DFT results

Calculations on a (1 1 0)-oriented Nb3IrPt2 surface (space group P4/mmm, tetragonal) (6.0 Å thick film) with vdW-DF-C09 yield an electron work function of 4.23 eV. Calculations on the (001) surface of TaRu2 (space group I41/amd) (12.0 Å film) with hybrid DFT (HSE06) (remark: doubtful) yield an electron work function of 5.02 eV. With BEEF-vdW, we obtain for the (110) surface of Zr2CrZn (space group P4/mmm) (11.5 Å film) an electron work function of 4.28 eV. Calculations on a substitutional Bi impurity at the Te site (Bi_Te) (next to 3 Hf) in a sheet of Hf3TiTe8 (substitution level 1/24) with DFT (LDA) yield an electron work function of 5.20 eV. With optB88-vdW, we obtain for the (010) surface of TiIr2 (space group Cmmm) (17.7 Å film) an electron work function of 4.62 eV. With DFT (r2SCAN), we obtain for a (1 0 0)-oriented FeIr2Ni surface (space group I-4m2, tetragonal) (7.3 Å thick film) an electron work function of 4.98 eV. Calculations on a (1 1 0)-oriented HfNbN2 surface (space group Pbcm, orthorhombic) (8.0 Å thick film) with vdW-DF yield an electron work function of 3.13 eV. With r2SCAN+SOC, we obtain for the (110) surface of Cs2TcBr6 (space group Fm-3m) (3.7 Å film) an electron work function of 5.39 eV. Calculations on a (1 0 0)-oriented BaRh2GaAs surface (space group I4mm, tetragonal) (8.4 Å thick film) with MVS yield an electron work function of 3.77 eV. With mBEEF, we obtain for a (0 1 0)-oriented NiTi surface (space group Pnma, orthorhombic) (4.1 Å thick film) an electron work function of 4.31 eV. Calculations on a (1 1 0)-oriented V5Mo3 surface (space group P4/mmm, tetragonal) (8.5 Å thick film) with hybrid DFT (HSE06) yield an electron work function of 4.73 eV. Calculations on a (1 0 0)-oriented Ca2Pd2Bi surface (space group C2/c, monoclinic) (19.4 Å thick film) with r2SCAN+SOC yield an electron work function of 2.85 eV.